First-principles data

According to r2SCAN, La2Ni2Ga [Immm] has a crystal density of 7.55 g/cm^3, an E_hull (compound itself excluded from the hull) of 24 meV atom⁻¹, a cohesive energy of 4.45 eV atom⁻¹ and an electronic density of states at the Fermi level N(E_F) of 0.70 per eV per atom.

At the r2SCAN+rVV10 level, InS [C2/c] (no spin) shows a crystal density of 4.62 g/cm^3 and a cohesive energy of 3.41 eV atom⁻¹. In experiments on InS (orthorhombic, Pnnm), the density is 5.2 g/cm³ (298 K).

At the r2SCAN level, Ru₄Cu₃O₁₂ [Im3̄] shows a crystal density of 6.61 g/cm^3, an E_hull (compound itself excluded from the hull) of -6 meV atom⁻¹, a cohesive energy of 4.75 eV atom⁻¹ and an electronic density of states at the Fermi level N(E_F) of 0.25 per eV per atom.

At the r2SCAN level, Zr₂Y₂N₃ [C2/m] shows a crystal density of 6.16 g/cm^3, an E_hull (compound itself excluded from the hull) of 42 meV atom⁻¹, a cohesive energy of 6.53 eV atom⁻¹ and an electronic density of states at the Fermi level N(E_F) of 0.33 per eV per atom.

At the r2SCAN level, SnInCo₆C₂ [Fm3̄m] shows a crystal density of 9.06 g/cm^3, an E_hull (compound itself excluded from the hull) of 113 meV atom⁻¹, a cohesive energy of 4.81 eV atom⁻¹ and an electronic density of states at the Fermi level N(E_F) of 0.43 per eV per atom.

According to r2SCAN+rVV10, AsTe3 [P321] has a crystal density of 4.51 g/cm^3, an E_hull (compound itself excluded from the hull) of 132 meV atom⁻¹ and a cohesive energy of 2.52 eV atom⁻¹.

At the r2SCAN+rVV10 level, NH₄GeCl₃ [Pna2₁] shows a crystal density of 2.21 g/cm^3, an E_hull (compound itself excluded from the hull) of -5 meV atom⁻¹ and a cohesive energy of 3.26 eV atom⁻¹.

According to r2SCAN, Ru₂Mo₂N [P6₃/mmc] has a crystal density of 10.75 g/cm^3, an E_hull (compound itself excluded from the hull) of -16 meV atom⁻¹, a cohesive energy of 5.99 eV atom⁻¹ and an electronic density of states at the Fermi level N(E_F) of 0.53 per eV per atom.

According to r2SCAN, barium ruthenate [P6₃/mmc] (without spin polarization) has a crystal density of 6.61 g/cm^3, a cohesive energy of 5.36 eV atom⁻¹ and an electronic density of states at the Fermi level N(E_F) of 0.756 per eV per atom.

According to r2SCAN+rVV10, BiNa₃O₄ [P2/c] has a crystal density of 5.56 g/cm^3, an E_hull (compound itself excluded from the hull) of -76 meV atom⁻¹ and a cohesive energy of 3.74 eV atom⁻¹.

At the r2SCAN+rVV10 level, Ta4S [P4/nmm] shows a crystal density of 14.44 g/cm^3, an E_hull (compound itself excluded from the hull) of 30 meV atom⁻¹, a cohesive energy of 7.71 eV atom⁻¹ and an electronic density of states at the Fermi level N(E_F) of 0.63 per eV per atom.

At the r2SCAN level, VTaTiO₇ [P2₁3] shows a crystal density of 3.86 g/cm^3, an E_hull (compound itself excluded from the hull) of 42 meV atom⁻¹ and a cohesive energy of 6.66 eV atom⁻¹.

At the r2SCAN level, AlGa₃Zn₂O₈ [R3̄m] shows a crystal density of 5.79 g/cm^3, an E_hull (compound itself excluded from the hull) of 6 meV atom⁻¹ and a cohesive energy of 4.90 eV atom⁻¹.

At the r2SCAN level, Hf₂BTe MAX phase shows a crystal density of 11.00 g/cm^3, an E_hull (compound itself excluded from the hull) of -27 meV atom⁻¹, a cohesive energy of 6.16 eV atom⁻¹ and an electronic density of states at the Fermi level N(E_F) of 0.47 per eV per atom.

According to PBEsol, Hf6Pt7Ge3As4 [R3] has a crystal density of 12.41 g/cm^3 and an E_hull (compound itself excluded from the hull) of 119 meV atom⁻¹.

At the r2SCAN level, Ti₃FeMg₂N₆ [C2/m] shows a crystal density of 4.76 g/cm^3, an E_hull (compound itself excluded from the hull) of 19 meV atom⁻¹, a cohesive energy of 5.62 eV atom⁻¹ and an electronic density of states at the Fermi level N(E_F) of 0.11 per eV per atom.

At the r2SCAN+rVV10 level, Mg₂TeSe [P6₃/mmc] shows a crystal density of 4.58 g/cm^3 and a cohesive energy of 3.41 eV atom⁻¹.

According to r2SCAN, Mn3Pt4Al [I4/mmm] has a crystal density of 13.77 g/cm^3, an E_hull (compound itself excluded from the hull) of 20 meV atom⁻¹, a cohesive energy of 5.33 eV atom⁻¹ and an electronic density of states at the Fermi level N(E_F) of 0.25 per eV per atom.

At the r2SCAN level, IrNa₂B [Immm] shows a crystal density of 5.26 g/cm^3, an E_hull (compound itself excluded from the hull) of 540 meV atom⁻¹, a cohesive energy of 3.57 eV atom⁻¹ and an electronic density of states at the Fermi level N(E_F) of 0.35 per eV per atom.

According to r2SCAN, Hg₃Hf₂N [P3̄m1] has a crystal density of 14.48 g/cm^3, an E_hull (compound itself excluded from the hull) of 73 meV atom⁻¹, a cohesive energy of 3.79 eV atom⁻¹ and an electronic density of states at the Fermi level N(E_F) of 0.50 per eV per atom.

At the PBEsol level, Cu3S2 [R-3m] shows a crystal density of 4.60 g/cm^3, an E_hull (compound itself excluded from the hull) of 63 meV atom⁻¹ and an electronic density of states at the Fermi level N(E_F) of 0.32 per eV per atom.

According to r2SCAN, AgCo2O4 [Fd-3m] has a crystal density of 6.70 g/cm^3, an E_hull (compound itself excluded from the hull) of 91 meV atom⁻¹, a cohesive energy of 4.34 eV atom⁻¹ and an electronic density of states at the Fermi level N(E_F) of 0.52 per eV per atom.

According to r2SCAN, Ir₈Na₉O₂₄ [R3̄] has a crystal density of 6.96 g/cm^3 and an E_hull (compound itself excluded from the hull) of 23 meV atom⁻¹.

At the r2SCAN level, PdLa₂ [Pnma] shows a crystal density of 7.27 g/cm^3, an E_hull (compound itself excluded from the hull) of 24 meV atom⁻¹, a cohesive energy of 4.55 eV atom⁻¹ and an electronic density of states at the Fermi level N(E_F) of 1.04 per eV per atom.

According to r2SCAN+rVV10, luzonite-type GaIn₃As₄ [P4̄3m] has a crystal density of 5.56 g/cm^3, an E_hull (compound itself excluded from the hull) of 15 meV atom⁻¹ and a cohesive energy of 3.27 eV atom⁻¹.

According to PBEsol, Ni2PtN [Cmcm] has a crystal density of 12.57 g/cm^3, an E_hull (compound itself excluded from the hull) of 268 meV atom⁻¹ and an electronic density of states at the Fermi level N(E_F) of 1.04 per eV per atom.

At the r2SCAN level, zirconia [R3̄] shows a crystal density of 5.37 g/cm^3, an E_hull (compound itself excluded from the hull) of 126 meV atom⁻¹ and a cohesive energy of 7.41 eV atom⁻¹. As measured, ZrO2 (phase not stated) has a density of 6000 kg/m³ (engineering ceramic) and a cohesive energy of 7.6 eV per atom.

According to r2SCAN, InSc₄N₅ [I4/m] has a crystal density of 5.21 g/cm^3, an E_hull (compound itself excluded from the hull) of 59 meV atom⁻¹ and a cohesive energy of 5.95 eV atom⁻¹.

According to r2SCAN+rVV10, NaSnP [R-3m] has a crystal density of 4.05 g/cm^3, an E_hull (compound itself excluded from the hull) of 128 meV atom⁻¹ and a cohesive energy of 2.98 eV atom⁻¹.

According to r2SCAN, ULiN₂ [I4₁/amd] has a crystal density of 8.47 g/cm^3, an E_hull (compound itself excluded from the hull) of -55 meV atom⁻¹ and a cohesive energy of 5.58 eV atom⁻¹.

According to r2SCAN, AlCu₂MgSi₃AsP₈ [P4̄] has a crystal density of 3.18 g/cm^3, an E_hull (compound itself excluded from the hull) of 64 meV atom⁻¹ and a cohesive energy of 3.88 eV atom⁻¹.

At the r2SCAN+rVV10 level, sulvanite-type copper tantalum selenide [P4̄3m] shows a crystal density of 6.45 g/cm^3, an E_hull (compound itself excluded from the hull) of -70 meV atom⁻¹ and a cohesive energy of 4.49 eV atom⁻¹.